DFT results

hexagonal Fe4HgPb (space group P-6m2, no. 187) by DFT-PBEsol -> density 11.82 g/cm3, average nearest-neighbour interatomic distance 2.558 Å, cell length a 4.407 Å, c-axis lattice parameter 5.273 Å, mean first-shell distance ⟨R⟩ for the Fe site 2.724 Å
zinc-blende boron phosphide (space group F-43m, no. 216), biaxially strained by -1.5% in the (001) plane by DFT-PBEsol -> calculated band-gap energy 0.9 eV; vs measured: unstrained BP (F-43m): band gap 2.1 eV
CuIn4 (space group C2/m), at 1.5 GPa by DFT-PBEsol -> volume per atom 22 Å³ per atom
In3SSe2, 2D sheet, biaxial in-plane strain ε = +1.5% by rSCAN (remark: doubtful) -> E_vac − E_CBM 4.6 eV
β-iron monoboride, spin polarisation off by DFT-PBE -> electronic density of states near the Fermi level (within about 0.2 eV) 1.307 states/eV per atom, total energy with respect to the ferromagnetically initialised solution 125.7 meV per Fe atom
monoclinic AlBi3O6 (space group Cm, no. 8) by MACE-MPA-0 (machine-learned potential) -> minimum optical phonon frequency ω_min at the Γ point (imaginary modes negative) -130.4 cm-1
trigonal Ga6In2S3Se5 (space group P3m1, no. 156) by revPBE+D3 -> calculated band-gap energy 0.8 eV
tetragonal O4TaV (space group I-4m2, no. 119), biaxially strained by -3% in the (110) plane by DFT-PBE -> net spin moment 0.3 μB/atom